Simulation summary

Pb (001) on top of Ta₂C (01−12)
functional: r2SCAN+rVV10
ideal work of separation: 2.20 J/m^2
W_adh (upper limit 2 × metal surface energy): 0.93 J/m^2
contact angle (CA): 0 °
interface spacing: 1.92 Å

BaAgP (10-10) (P6₃/mmc)/AcOBr (001) (P4/nmm) junction
functional: r2SCAN+rVV10
ideal work of separation: 0.42 J/m^2
shortest interatomic distance across the interface: 2.84 Å
dipole-induced potential shift at the interface: 0.25 eV

ScSi on Si(110), with segregated Ir
functional: r2SCAN with HSE06 band edges
remark: this method failed its lab check
Schottky barrier to the conduction band: 0.49 eV
Schottky barrier to the valence band: 0.63 eV

a-Al₂Hf₂O₇/GaAs stack
functional: r2SCAN with hybrid band edges
remark: a learned potential made the glass; this method failed its lab check
ΔE_c (barrier for electrons): 2.198 eV
ΔE_v (barrier for holes): 3.213 eV